Computed values

When an H on metal at an O vacancy holding one H (charge +1) in a-In–Ga–Zn–O with cation ratio In:Ga:Zn = 3:2:1 is calculated with DFT-r2SCAN (remark: such values missed their lab check, which had only other elements; a learned potential made the glass; some sites include a lasting rearrangement of the glass), the ²H quadrupole coupling e²qQ/h (C_Q), average magnitude over 25 sites is 0.055 MHz, the minimum magnitude of the ²H quadrupolar coupling constant C_Q over 25 sites is 0.020 MHz, the ²H C_Q magnitude (max. of 25 sites) is 0.090 MHz, the 1σ scatter of absolute ²H C_Q values over 25 sites is 0.019 MHz, the ²H NQCC magnitude abs(C_Q), averaged over the 3 sites where it is bonded to 1 Ga and 1 Zn is 0.080 MHz and the mean abs(C_Q) of ²H over 7 sites coordinated by 2 In is 0.042 MHz.

We ran optB88-vdW//rev-vdW-DF2 on Si<sub>2</sub>Cl<sub>6</sub> on Ni/Si-terminated NiSi(111) with 5.2 preadsorbed Cl atoms/nm² (lateral cell area: 1.16 nm²) (remark: the same calculation in rev-vdW-DF2 missed its lab check on clean surfaces) and found that its surface binding energy of the adsorbate, E<sub>b</sub> (negative if bound) is -0.67 eV and its shift in adsorption energy vs. the clean surface (positive if weaker) is 0.04 eV.

When the silicon–oxygen complex (Si<sub>Y</sub>–O<sub>i</sub>) in bixbyite yttria (charge -1, C1 symmetry, local vibrational mode: the 3rd highest of 5 found about its light atoms, mainly a stretch of O-Si) is calculated with DFT-r2SCAN, the fraction of the mode's kinetic energy on an O atom 1.65 Å from the defect's Si (larger fraction of 2 such atoms) is 0.44, the fraction of the mode's kinetic energy localized on the defect's Si atom is 0.40, the KE(O)/KE(mode) for O at 1.65 Å from defect Si (lower ratio of 2 such atoms) is 0.12 and the angle between ⟨110⟩ and the displacement of the defect Si atom is 14 deg.

We ran HSE06 on r²SCAN geometries on an In atom (bonded to 6 O; 3.77 Å from the defect) at an O vacancy with one H 3.6 Å away (charge -1; as H on metal; the missing O was bonded to 2 In, 1 Ga and 1 Zn; the metals nearest to the vacant site are Zn at 1.8 Å, In at 1.8 Å, Zn at 2.5 Å, In at 2.7 Å and In at 3.5 Å) in a-In–Ga–Zn–O with cation ratio In:Ga:Zn = 4:1:1 (remark: such values missed their lab check, which had only other elements; a learned potential made the glass; it may ionize in a larger cell; metals trap two of the electrons, and in HSE06 such forms are almost never as stable as charge +1) and found that its ¹¹⁵In nuclear quadrupole coupling constant (C_Q) is -175 MHz.